Computed values

thermal ALD of Mo5Si3 on Si-terminated Mo5Si3(110) using MoO2Br2, SiHCl3 and H2 in sequence (doses: 10 Pa for 2 s then 100 Pa for 10 s then 100 Pa for 10 s, with 5 s purges) was studied in a mean-field microkinetic model on rev-vdW-DF2 (worse than guessing on published processes) (remark: this model missed its lab check; some by-products' volatility is assumed; saturation is unsure, as dense layers rebuild the surface; no growth of Mo5Si3, with solid SiO2 favoured; that may be false, as this functional puts deposition too far uphill), where its net growth per cycle (GPC) of Mo at 400 °C equals 0.00 atoms/nm² and its net growth per cycle (GPC) of Si at 400 °C equals 0.00 atoms/nm².
Within a mean-field microkinetic model on r2SCAN+rVV10//rev-vdW-DF2 (worse than guessing on published processes), MoSi2 deposited by thermal ALD (MoBr4 pulse, then Si2H6 pulse) on Mo/Si-terminated tetragonal MoSi2(110) (doses: 10 Pa for 2 s then 100 Pa for 10 s, with 5 s purges) (remark: this model missed its lab check; growth from the precursor alone may be false; no growth of MoSi2; that may be false, as this functional puts deposition too far uphill) is found to have a net growth per cycle (GPC) of Mo at 100 °C of 0.00 atoms/nm², a net growth per cycle (GPC) of Si at 100 °C of 0.00 atoms/nm², a net growth per cycle (GPC) of Mo at 200 °C of 0.00 atoms/nm², a net growth per cycle (GPC) of Si at 200 °C of 0.00 atoms/nm², a net growth per cycle (GPC) of Mo at 300 °C of 0.00 atoms/nm² and a net growth per cycle (GPC) of Si at 300 °C of 0.00 atoms/nm².
the MoH2(EtCp)2/HCOOH thermal ALD process for Mo on Mo(110) (doses: 10 Pa for 2 s then 100 Pa for 10 s, with 5 s purges) was studied in a mean-field microkinetic model on RPBE//rev-vdW-DF2 (worse than guessing on published processes) (remark: this model missed its lab check; the precursor already loosens a ligand as it lands; the model has no sink for the precursor's carbon, so any that stays limits growth; saturation is unsure, as dense layers rebuild the surface; self-limited growth, with solid Mo4O11 favoured; not yet steady), where its net growth per cycle (GPC) of Mo at 200 °C equals 0.43 atoms/nm².